Simulation summary

Q: What does MACE-MPA-0 (machine-learned potential) give for the (100) surface plane of tetragonal Cu₂Pt₂Y (I4/mmm) (5.6 Å film)?
A: The surface formation energy is 1.42 J/m^2.

Q: What does hybrid DFT (HSE06) give for a neutral missing Mg atom (next to 8 Ca and 6 Mg) in monoclinic AlCa₃Mg₂ (P2/m) (48-atom cell)?
A: The mean density of states in a window of roughly ±0.4 eV centred on EF is 0.570 states/eV per atom.

Q: What does DFT (r2SCAN) give for the (110) surface plane of tetragonal Hf₂Ru (P4/mmm) (6.8 Å film)?
A: The calculated energy gap is 0.00 eV.

Q: What does DFT (r2SCAN) give for a 2D form of monoclinic FeS₆Ta₂ (C2/m) (1 layer)?
A: The magnetic moment is 0.28 Bohr magnetons per atom.